Simulation summary

formula & space group & system & functional & ionization energy [eV] \\
\hline
Y$_{2}$GeI$_{2}$ & R$\bar{3}$m & nanosheet, 2-layer stack & PBE+D3(BJ) & 4.5 \\
ordered Sn$_{0.5}$Si$_{0.5}$O$_{2}$(010) slab & Cmmm & 6.4 Å thick film & PBEsol & 7.6 \\
Al$_{3}$PAs$_{2}$(11$\bar{2}$0) slab & P3m1 & 4.0 Å thick film & HSE03 & 6.1 \\
germanium(II) selenide & - & neutral Se vacancy defect in a sheet, simulation box of 36 atoms & revPBE & 4.1 \\
TiCrBr$_{6}$ & - & nanosheet & PBE & 5.0 \\
boron monoarsenide & P6$_{3}$/mmc & nanosheet, 4-layer stack & rev-vdW-DF2 & 5.2 \\
SnPb$_{3}$Se$_{2}$Te$_{2}$(100) slab & C2/m & 21.6 Å thick film & HSE06@PBE & 4.1 \\
rock-salt scandium(III) nitride(001) slab & - & 11.3 Å thick film & PBE & 3.5 \\